A (001)-oriented surface of GaY2Te (space group Cmcm) (d_slab = 6.2 Å) was studied in LDA, where its N(E) within ~0.2 eV of E_F equals 1.097 states/eV per atom.

Within vdW-DF-C09, a (001)-oriented surface of Ta2Ti3C4 (space group C2/m) (d_slab = 19.6 Å) is found to have a N(E) within ~0.2 eV of E_F of 0.462 states/eV per atom.

A (110)-oriented surface of MoTiN (space group I4_1md) (d_slab = 4.4 Å) was studied in r2SCAN, where its N(E) within ~0.2 eV of E_F equals 0.886 states/eV per atom.

A (010)-oriented surface of Sn2SrBa2Sb4 (space group C2/m) (d_slab = 8.0 Å) was studied in LDA, where its N(E) within ~0.2 eV of E_F equals 0.271 states/eV per atom.

Within r2SCAN+SOC, a (010)-oriented surface of InPt2Sr2 (space group C2/c) (d_slab = 11.9 Å) is found to have a N(E) within ~0.2 eV of E_F of 0.428 states/eV per atom.

A (001)-oriented surface of LaO3 (space group Cmcm) (d_slab = 6.2 Å) was studied in r2SCAN, where its N(E) within ~0.2 eV of E_F equals 0.409 states/eV per atom.

Within optB88-vdW, a (110)-oriented surface of MoNb4 (space group I4/m) (d_slab = 10.3 Å) is found to have a N(E) within ~0.2 eV of E_F of 1.083 states/eV per atom.

A (10-10) thin film of Nb3Ti3GeSi2 (film thickness ~12 Å, plane indexed on the ordered lattice) was studied in HSE06, where its N(E) within ~0.2 eV of E_F equals 0.601 states/eV per atom.